Calculated properties

formula; space group; case; method; computed bandgap [eV]
intermetallic Pt₃AgCu₈; C2/m; (001) face, 19.2 Å film; PBEsol; 0.0